Computed values

[DFT-r2SCAN] RbEuTe2O8 in C2/c: electric field gradient (EFG) Vzz at rubidium nuclei = 1.17 ×10²¹ V/m², asymmetry parameter of the electric field gradient at Rb = 0.81, absolute value of the nuclear quadrupole coupling constant of rubidium = 3.79 MHz, maximum rubidium nuclear quadrupole resonance (NQR) frequency = 2.09 MHz, electric field gradient (EFG) Vzz at tellurium nuclei = 13.1 ×10²¹ V/m², asymmetry parameter of the electric field gradient at Te = 0.88
[r2SCAN+rVV10] tetragonal BaMgSbF in P4/nmm: electric field gradient (EFG) Vzz at fluorine nuclei = -0.61 ×10²¹ V/m², asymmetry parameter of the electric field gradient at F = 0.00
[r2SCAN+rVV10] triclinic C₂₀H₂₀AsF₆O₄S₈ in P-1: electric field gradient (EFG) Vzz at arsenic nuclei = 0.97 ×10²¹ V/m², asymmetry parameter of the electric field gradient at As = 0.58, absolute value of the nuclear quadrupole coupling constant of arsenic = 7.26 MHz, maximum arsenic nuclear quadrupole resonance (NQR) frequency = 3.83 MHz
[r2SCAN+rVV10] triclinic C₅H₈ClN₅O₆ in P-1: electric field gradient (EFG) Vzz at chlorine nuclei = -0.86 ×10²¹ V/m², asymmetry parameter of the electric field gradient at Cl = 0.59, absolute value of the nuclear quadrupole coupling constant of chlorine = 1.70 MHz, maximum chlorine nuclear quadrupole resonance (NQR) frequency = 0.897 MHz